Simulation summary

AgMgPS4 in Pna21 | r²SCAN+rVV10 | modulus of elasticity in shear: 17 GPa | Young's modulus: 45 GPa
B3ON2F in P212121 | r²SCAN+rVV10 | formation enthalpy: -1.98 eV/atom
K₃Ni₅ZnAs₆ in Imm2, #44 | r²SCAN+rVV10 | formation enthalpy: -0.40 eV/atom
Hf₁₂Ga₄Sn₅B₁₂ in P321, #150 | r²SCAN | volumetric mass density: 10.54 g cm⁻³ | energy relative to competing phases: 52 meV atom⁻¹ | E_coh: 6.14 eV/atom | total density of states (TDOS) at E_F: 0.26 per eV per atom
BaCu2O4 in Imma | HSEsol | theoretical E_g: 2.93 eV
B3 magnesium selenide | HSEsol | theoretical minimum direct band gap: 3.55 eV | bandgap calculated with spin–orbit coupling (SOC): 3.41 eV | volumetric mass density: 3.31 g cm⁻³ | energy relative to competing phases: 32 meV atom⁻¹ [observed: band gap = 4.0 eV (zincblende), band gap = 4.05 eV (zinc blende, 300 K); MgSe (cubic): density = 4.2 g/cm³]
ScFeGe2 in Pbam | r²SCAN | total magnetic moment per atom: 0.00 Bohr magnetons per atom
KBa₄Sr₃Bi₃Te₃ in R3, #146, (31̄2̄1) surface plane | r²SCAN+rVV10 | γ_surf: 0.59 J/m^2
CaY₄Bi₄Te in I4/mmm, #139 | r²SCAN | volumetric mass density: 7.12 g cm⁻³ | energy relative to competing phases: 17 meV atom⁻¹ | E_coh: 4.27 eV/atom | total density of states (TDOS) at E_F: 0.08 per eV per atom
KCuPtS₃ in P3̄1m, #162, pair: Cu Pt | PET-MAD scaled to r²SCAN, in a cluster expansion on structures that the potential relaxed and DFT didn't | proportion of anti-site defects at 1000 K (MLIP-based CE, DFT-scaled): 0.0 % | ordering energy from an MLIP-based cluster expansion, scaled to DFT: 179 meV atom⁻¹
Be₄TeS₃ in Pmn2₁, #31 | HSE06 | hole Fermi surface complexity factor (HSE06): 1.2 | m_h* in the lightest direction (HSE06): 0.31 mₑ | m_h* in the heaviest direction (HSE06): 1.37 mₑ | minimum same-k energy spacing between the topmost valence band and the next near the valence band maximum in HSE06: 0.17 eV | assured hole Fermi surface complexity factor (HSE06): 1.2 | assured hole density-of-states effective mass (HSE06): 0.73 mₑ
Mg₁₁BeSi₁₂SbAs₂₃ in P1, #1 | r²SCANh | volumetric mass density: 3.68 g cm⁻³ | energy relative to competing phases: 21 meV atom⁻¹